At the optB88-vdW level, BaN2Ta in R-3m shows a volume of 15 Å³ per atom.
At the HSE06+D3(BJ) level, VTe2 (vanadium ditelluride) in P6_3mc shows a calculated band gap of 0.0 eV.
According to DFT-r2SCAN, Cd2MgZn3O6 in P1 (remark: doubtful) has a static permittivity of 9.
At the DFT (LDA) level, AgBiIn2S2 in I-4m2 (remark: without LO-TO splitting) shows a top optical phonon of 271 cm⁻¹.